Simulation summary

HSE06 predicts that SrCd(CN2)2 (R-3m) has a net magnetic moment μ of 0.00 Bohr magnetons per atom.
r2SCAN gives PtBr2 (Pnnm) a net magnetic moment μ of 0.00 Bohr magnetons per atom.